Computed values

When a Ga atom (bonded to 4 O; 3.56 Å from the defect) at interstitial H (charge +1; as a hydroxyl; nearest metals Ga at 2.3 Å, Zn at 2.5 Å, Zn at 2.6 Å, Ga at 2.6 Å and Zn at 2.8 Å) in a-InGaZnO₄ obtained at a quenching rate of 270 K ps⁻¹ is calculated with HSE06 on r2SCAN geometries (remark: such values missed their lab check; a learned potential made the glass; includes a lasting rearrangement of the glass), the quadrupole interaction constant C_Q of the ⁷¹Ga nucleus is 20.1 MHz.